First-principles data

We ran HSE06 ΔSCF on r2SCAN geometries on an O atom (neighbours Ga at 1.83 Å (which has 4 O), Ga at 1.84 Å (4 O), Zn at 2.03 Å (4 O)) in amorphous InGaZnO4 of low density (4.75 g/cm³) (defect-free, quenched sample 2) (remark: not checked against measurements; a learned potential made the glass) and found that its XPS chemical shift ΔE_b of the O 1s level relative to its mean in the defect-free film is 0.63 eV.

We ran optB88-vdW//rev-vdW-DF2 on the reaction CH3C(O)CH2O* + O* → CH2C(O)CH2O* + OH* on the Cu(111) surface (remark: not checked against measurements) and found that its ΔE_r (each adsorbed species calculated separately) is -0.06 eV.

We ran r2SCAN+rVV10 on a surface O atom (bonded to 2 Zr, and to Hf of the adsorbate; 0.1 Å above the adsorbate-free surface's top heavy atom) beside intact adsorbed Hf(NEtMe)4 on clean m-ZrO2(-111) (coverage 0.75 per nm²) and found that its min. O-Zr bond distance is 2.08 angstrom, its largest bonded O–Zr distance is 2.18 angstrom and its O–Hf(ads) bond length is 2.15 angstrom.

When an O atom (neighbours Ga at 1.86 Å (which has 3 O), Zn at 2.08 Å (4 O), In at 2.20 Å (5 O), In at 2.39 Å (6 O); 2.21 Å from the defect) at an O vacancy (charge +1; the missing O was bonded to 2 Ga and 1 Zn; nearest metals Ga at 1.8 Å, Ga at 1.9 Å, Zn at 2.1 Å, Ga at 3.2 Å and In at 3.5 Å) in amorphous In-Ga-Zn-O (In:Ga:Zn = 10:1:1) is calculated with HSE06 on r2SCAN geometries (remark: not checked against measurements; a learned potential made the glass; it may ionize in a larger cell; this form is never the stable one in HSE06), the isotropic component of the ¹⁷O hyperfine tensor is -69.3 MHz, the oxygen-17 principal hyperfine parameter A of smallest magnitude is -60.7 MHz, the principal ¹⁷O hyperfine coupling constant of intermediate magnitude is -61.1 MHz and the largest-magnitude principal value of the ¹⁷O hyperfine tensor is -86.2 MHz.

We ran DLPNO-CCSD(T)/CBS//B3LYP-D4 plus ωB97M-V/SMD solvation with no outer waters on the formation of [TiO(NH3)(H2O)4]²⁺ from [TiO(H2O)5]²⁺ and NH3 in aqueous solution with release of H2O (remark: not checked against measurements, and ωB97M-V/SMD's mean absolute error on binding constants is 8.1 log units) and found that its decadic logarithm of K_eq at 25 °C is 5.1.

When a Ga atom (bonded to 4 O; 3.86 Å from the defect) at an O vacancy holding one H (charge +1; as H on metal; the missing O was bonded to 3 Ga; nearest metals Ga at 1.8 Å, Ga at 2.0 Å, Ga at 2.0 Å, Zn at 3.2 Å and Ga at 3.4 Å) in non-crystalline Ga-Zn oxide of metal composition Ga:Zn = 5:1 is calculated with DFT (r2SCAN) (remark: not checked against measurements; a learned potential made the glass; includes a lasting rearrangement of the glass; without the cell's charged background, about 0.2 eV higher per unit of positive charge; with the core hole its sign may differ), the initial-state gallium 1s core-electron binding energy minus its mean value in the film without defects is -0.32 eV and the Ga 1s binding energy shift without final-state effects, relative to the same atom in the absence of the defect is 0.03 eV.

When the reaction of adsorbed TaI with adsorbed H to give adsorbed Ta and adsorbed HI on the Si-terminated (10-12) surface of TaSi2 is calculated with RPBE//rev-vdW-DF2 (remark: this method puts whole depositions too far uphill), the ΔE_r (each adsorbed species calculated separately) is 2.62 eV.

We ran scalar-relativistic MP2 on an isolated pair of neutral K and Sc atoms (lowest electronic state found, relative to the separate atoms) (remark: not checked against measurements) and found that its interatomic potential at 1.2 Å is 44.18 eV, its interatomic potential at 1.3 Å is 31.21 eV, its interatomic potential at 1.4 Å is 22.19 eV, its interatomic potential at 1.5 Å is 15.91 eV, its interatomic potential at 1.6 Å is 11.46 eV and its interatomic potential at 1.8 Å is 6.020 eV.

We ran r2SCAN+rVV10 on Co_4/α-cristobalite SiO2(101), F coverage 4.9 per nm² (remark: this method missed its lab check; reactions weren't searched for, so a lower one may exist) and found that its energy difference E(surface bonds broken) − E(lowest intact form) is -0.55 eV.

When the first transition state for Ti–O bond cleavage in Ti(OH)2F-OTi(OH)3 (TiO2 cluster model) by HCl in water (3 further explicit waters, etchant at 1 mol/L, its parts already together, a path on which the metal first binds the new group; at this point: Ti-Cl forms) is calculated with B3LYP-D4/C-PCM, the length of the Ti–O bond to the leaving group is 1.799 angstrom, the magnitude of the imaginary wavenumber is 84 cm-1, the bond-forming Ti–Cl distance is 3.194 angstrom and the angle between the forming bond and the leaving-group bond is 85 degrees.

When an O atom (bonded to 3 In; 3.99 Å from the defect) at interstitial H (charge +1; as a hydroxyl; nearest metals In at 2.3 Å, In at 2.6 Å, Zn at 2.6 Å, In at 2.6 Å and In at 2.8 Å) in amorphous In-Ga-Zn oxide (In:Ga:Zn = 4:1:1) is calculated with HSE06 on r2SCAN geometries (remark: such values missed their lab check; a learned potential made the glass), the electric quadrupole coupling constant C_Q of the O-17 nucleus is 5.49 MHz.

We ran DFT (r2SCAN) on D022 Ni3Ta (remark: not checked against measurements) and found that its Ta s contribution to the projected density of states at the Fermi level is 4 %, its PDOS_Ta-p(E_F)/ΣPDOS(E_F) is 3 %, its Ta-d fraction of the projected DOS at the Fermi energy is 29 %, its Ni s contribution to the projected density of states at the Fermi level is 5 %, its PDOS_Ni-p(E_F)/ΣPDOS(E_F) is 9 % and its Ni-d fraction of the projected DOS at the Fermi energy is 50 %.

When the gas-phase reaction SiH3(NiPr2) → SiH4 + iPrN=CMe2 is calculated with transition-state theory on ωB97M(2)//PBE0-D3(BJ) (remark: not checked against measurements), the log10 k∞ (s⁻¹) at 200 °C is -20.2, the log10 k∞ (s⁻¹) at 300 °C is -14.4 and the log10 k∞ (s⁻¹) at 400 °C is -10.3.

When the dissociation of adsorbed SiCl3 into adsorbed SiCl2 and Cl on the Co/Si-terminated CoSi(100) surface is calculated with rev-vdW-DF2 (remark: not checked against measurements), the ΔE_r (each adsorbed species calculated separately) is 0.05 eV.

We ran scalar-relativistic CCSD(T) on an isolated pair of neutral V and Os atoms (lowest electronic state found, relative to the separate atoms) (remark: not checked against measurements; lacks spin-orbit coupling, which matters here; less sure, as one determinant describes the pair poorly) and found that its interatomic potential at 1.8 Å is -3.460 eV.

When a Ge dangling bond (backed by two Ge and one O) with added H near the interface of Al2O3 on Ge(001) (0.2 Å into the Ge from interface 2, the lower (001) face of Ge against Al2O3) is calculated with HISS (remark: one site in one model; shallow levels aren't counted; a lower structure may be missing), the stable defect charge state q from VBM to CBM of Ge is 0.00 e.

We ran r2SCAN on HSE06 geometries on Si-site Cr (CrSi) in beta-silicon nitride (charge -2, spin 2, about Cs symmetry, nucleus: N with 2 Si at 1.64 Å and 1 Cr at 2.00 Å, 2.0 Å from the atom with the most spin, mean of 2 alike) (remark: in a test radical the isotropic part was over 25% off the all-electron value) and found that its ¹⁴N isotropic hyperfine coupling constant is -0.55 MHz and its nitrogen-14 anisotropic hyperfine parameter (A∥ − a)/2 is -0.30 MHz.

We ran r2SCAN-D4/SMD//B3LYP-D4 with no outer waters on the aqueous conversion of [Co(C3H6NO2)(H2O)4]⁺ (octahedral, quartet, ligand bound by 1 amine N and 1 carboxyl O) to [Co(C3H7NO2)(OH)(H2O)4]⁺ (octahedral, quartet, ligand bound by 1 carboxyl O, protonated at amine N) (balanced by liquid water; ligand, in any protonation state: β-alaninate) (remark: not checked against measurements) and found that its ΔG°(25 °C) is 17.7 kJ/mol.

When a Zn atom (bonded to 4 O; 3.43 Å from the defect) at interstitial H (charge +1; as a hydroxyl; nearest metals Ga at 2.5 Å, Ga at 2.5 Å, In at 2.6 Å, Ga at 2.9 Å and Ga at 3.3 Å) in amorphous In-Ga-Zn-O (In:Ga:Zn = 1:2:1) is calculated with HSE06 on r2SCAN geometries (remark: such values missed their lab check; a learned potential made the glass), the ⁶⁷Zn quadrupole coupling constant (C_Q) is 20.1 MHz.

We ran hybrid DFT (HSE06) on an interstitial Ta atom (Ta_{i}) in Ge (germanium) (in the lowest form on its migration path) (remark: the same calculation in r2SCAN missed its lab check) and found that its minimum eigenvalue of the elastic dipole tensor P(q = +1), electron chemical potential at the VBM (positive for a defect that expands the host) is 5.4 eV, its second-largest principal value of the elastic dipole tensor P_ij at q = +1 with the Fermi level at the valence band edge (positive sign for expansion) is 6.9 eV and its highest elastic dipole principal value for the defect with charge +1, Fermi level at the top of the valence band (expansion positive) is 6.9 eV.

When the breaking of the silicon–oxygen bond of Si(OH)2F-OSi(OH)3, a cluster mimicking SiO2, by the F⁻ anion with the NH4⁺ cation in water (3 further explicit waters, etchant at 1 mol/L, its parts already together, associative path) is calculated with LC-ωPBE-D3(BJ)/SMD//B3LYP-D4 (remark: this method missed its lab check), the ΔG(separated reactants → reactant complex) at 25 °C is -4.4 kJ/mol, the ΔG‡(TS1) vs. separated reactants (Si–F formation, 25 °C) is 23.1 kJ/mol, the ΔG of the adduct intermediate with respect to the separate reactants at 25 °C is -0.8 kJ/mol, the Gibbs energy of the Si–O cleavage transition state (TS2) at 25 °C measured from the reactants at infinite separation is 57.7 kJ/mol and the ΔG_PC relative to isolated reactants (T = 25 °C) is 18.5 kJ/mol.

We ran rev-vdW-DF2//r2SCAN+rVV10 on the reaction O-H* + Ru(EtCp)(dmpd) → O-Ru(dmpd)* + EtCpH (Ru(EtCp)(dmpd) = (2,4-dimethylpentadienyl)(ethylcyclopentadienyl)ruthenium) on amorphous HfO2 with 6.7 OH per nm² (1.19 nm² cell) (remark: r2SCAN+rVV10 missed its lab check on barriers; crowded by its periodic images; one patch of a glass that a learned potential made) and found that its E_TS − E_IS, with the adsorbed state as initial state (IS) is 1.97 eV and its E_TS relative to the separated reactants is 0.82 eV.

We ran transition-state theory on r2SCAN+rVV10 on the reaction MoCl5 → MoCl4* + Cl* at a full inhibitor layer of N,N-dimethylaniline (bound by PhNMe2 → C8H10N* + ½ H2; 2.0 per nm²), less one molecule per cell, on clean molybdenum (110) surface (1.54 nm² cell, gas at 10 Pa) (remark: not checked against measurements; an upper limit; with estimated vibrations) and found that its log10 γ (γ = reaction probability per collision) at 400 °C is 0.0.

When Rh3Si4 (space group Pnma) is calculated with rev-vdW-DF2 (remark: not checked against measurements), the harmonic formation free energy at 200 °C is -0.673 eV/atom, the harmonic formation free energy at 300 °C is -0.673 eV/atom and the harmonic formation free energy at 400 °C is -0.673 eV/atom.

When Al0.67Sc0.33N (wurtzite), Gd content 4.17% of cation sites (stress-free, one quasi-random Al30Sc16Gd2N48 cell) is calculated with DFT (LDA), the longitudinal wave velocity along the c axis at constant electric displacement is 8.04 km s⁻¹.

We ran DFT (r2SCAN) on a vacancy on the Si sublattice adjacent to C-site F (VSi–FC) in 4H-silicon carbide (space group P63mc) (on the hexagonal site of C and the quasi-cubic site of Si, net spin 1 μB at charge 0 and 0 μB at charge -1) (remark: such values missed their lab check) and found that its emission FWHM at 0 K for electron capture in charge state 0 is 0.39 eV and its PL band width W(0 K) for hole capture by the -1 state is 0.31 eV.

We ran CCSD(T)//ωB97X-D3(BJ) on dissociative electron attachment to gas-phase SiHBr2 yielding H⁻ and SiBr2 (remark: not checked against measurements) and found that its thermodynamic threshold (T = 0 K) is 1.29 eV.

We ran r2SCAN + Boltzmann transport with a constant mean free path on Y5Ir2 (space group C2/c) (r2SCAN structure, axes b < c < a) (remark: this method missed its lab check; the bands' parts of the mean Hall coefficient nearly cancel, so unequal scattering could change even its sign) and found that its apparent carrier concentration from the magnitude of the mean Hall coefficient at 295 K is 2.55 ×10²² cm⁻³ and its Hall-effect mobility at 295 K per nm of carrier mean free path is 0.789 cm² V⁻¹ s⁻¹.

We ran transition-state theory with Eckart tunneling on PW6B95-D3(BJ)//ωB97X-D3(BJ) on the gas-phase ligand exchange RuCp2 + AlH3 → RuHCp + AlH2Cp (remark: not checked against measurements; in ωB97M-V at 300 °C it's limited by the products' separation, so only an upper bound; one step's saddle wasn't found in DFT) and found that its log10 rate constant (cm3 molecule-1 s-1, 100 °C, high-P limit) is -43.7, its log10 rate constant (cm3 molecule-1 s-1, 200 °C, high-P limit) is -35.6, its log10 rate constant (cm3 molecule-1 s-1, 300 °C, high-P limit) is -30.3 and its log10 rate constant (cm3 molecule-1 s-1, 400 °C, high-P limit) is -26.6.

When a 2-atom Zn cluster on bare AlN(10-10) (lowest form found, unreacted with the surface) is calculated with r2SCAN+rVV10 (remark: this method missed its lab check), the energy released per atom when isolated adatoms aggregate into the cluster (positive if exothermic) is -0.02 eV, the adatom detachment energy (one atom, final state an isolated adatom) is -0.05 eV, the energy per atom relative to the bulk metal is 0.63 eV and the E_bind per atom, free-atom reference (positive = stable) is 1.05 eV.

We ran rev-vdW-DF2 on r2SCAN+rVV10 geometries on one Cd atom on defect-free freestanding single-layer 1T-SnS2 (remark: the same calculation in r2SCAN+rVV10 missed its lab check) and found that its binding energy at the most stable site, relative to the free atom (positive = bound) is 0.92 eV and its transition-state energy for penetration relative to the free atom is 1.87 eV.

When an O atom (neighbours Zn at 1.98 Å (which has 4 O), In at 2.09 Å (6 O), In at 2.14 Å (4 O), In at 2.58 Å (5 O); 3.72 Å from the defect) at an O vacancy holding two H (charge 0; as two H on metals; the missing O was bonded to 4 In and 1 Zn; nearest metals Zn at 1.7 Å, In at 2.4 Å, In at 2.6 Å, In at 2.7 Å and In at 2.7 Å) in amorphous In-Zn oxide (In:Zn = 5:1) is calculated with r2SCAN ΔSCF (remark: not checked against measurements; a learned potential made the glass), the XPS chemical shift ΔE_b of the O 1s level relative to its mean in the defect-free film is 0.02 eV.